DFT results

## Y2Pd2In (space group P4/mbm), (100) surface, 15.3 Å film
PET-OMAD-S (machine-learned potential) results
surface energy γ: 1.29 J/m2

## Y2Mo2Ge2C(100) surface (space group C2/m), 9.2 Å slab
MACE-MPA-0 (machine-learned potential) results
surface energy γ: 2.34 J/m2

## CuFeSb (space group R3m), (11-20) surface, 6.1 Å film
HSE06 results
remark: doubtful: it includes the strain energy of another functional's geometry
surface energy γ: 0.79 J/m2

## ErH3O3 (space group P63/m), (0001) surface, 5.2 Å film
MACE-MPA-0 (machine-learned potential) results
remark: not the ground state
surface energy γ: 0.75 J/m2